Sr3Pt4Zn7 [C2/m] by r2SCAN meta-GGA -> occupation n_5d per Pt atom 9.5, Pt 5d-band center vs. EF (occupied states) -3.13 eV, occupation n_3d per Zn atom 10, Zn 3d-band center vs. EF (occupied states) -7.41 eV
calcium silver silicide (Ca2AgSi3) [Fmmm, orthorhombic] by r2SCAN meta-GGA -> ΔHf -0.52 eV per atom
intermetallic Mg4SnBi [C2/c, monoclinic] by r2SCAN meta-GGA -> density of states at the Fermi energy 0.30 per eV per atom
Sc5CO5 [C2/m, monoclinic] by r2SCAN meta-GGA -> density of states at the Fermi energy 0.18 per eV per atom
intermetallic Ta3PdAu [I4mm, tetragonal] by r2SCAN meta-GGA -> ħω_p 4.27 eV, Fermi-surface rms average of vF 4.74 ×10⁵ m/s, interconnect figure of merit ρλ 13.7 ×10⁻¹⁶ Ω m², minimum plasma frequency 2.56 eV, largest intraband plasma frequency 4.91 eV, ρλ along the most favorable axis 10.5 ×10⁻¹⁶ Ω m²
intermetallic Zr2Pd9Au [P4/mmm, tetragonal] by r2SCAN meta-GGA -> density of states at the Fermi energy including spin-orbit interaction 0.30 per eV per atom
NaAg2AlF8 [C2/m] by r2SCAN meta-GGA -> average silver spin moment with its induced spin polarisation included 1 Bohr magnetons
protactinium nickel arsenide (PaNiAs) [P-6m2, hexagonal] by r2SCAN meta-GGA -> resistivity × MFP, worst axis 333 ×10⁻¹⁶ Ω m²
intermetallic Sc5Mg2Rh2Ag [P4/mbm, tetragonal] by r2SCAN meta-GGA -> ΔHf -0.46 eV per atom
C15H12BrN3O [P-1, triclinic] by r²SCAN+rVV10 -> Br quadrupolar coupling constant CQ (absolute value) 537 MHz, maximum bromine nuclear quadrupole resonance (NQR) frequency 269 MHz
barium aluminum molybdenum oxide (Ba2AlMoO6) [C2/m, monoclinic] by r²SCAN+U -> E_above_hull 70 meV atom⁻¹, crystallographic density Dx 6.14 g/cm³
intermetallic VPd2Au2 [I4/mmm, tetragonal] by r2SCAN meta-GGA -> average atomic basin volume of vanadium from Bader analysis 10.5 Å³, average atomic basin volume of palladium from Bader analysis 16.7 Å³, average atomic basin volume of gold from Bader analysis 17.5 Å³